formula  space group  method  magnetization M [Bohr magnetons per atom]
YZrGa  I4/mmm  PBEsol  0.00